An O atom (bonded to 2 Ga and 1 Zn at 1.85 to 2.22 Å) in low-density a-InGaZnO$_4$ model with ρ = 4.75 g·cm⁻³ (defect-free, melt-quenched sample 5) was studied in DFT (r2SCAN) (remark: such values missed their lab check; a learned potential made the glass), where its ¹⁷O QCC (C_Q) equals 6.01 MHz and its electric field gradient asymmetry parameter equals 0.14.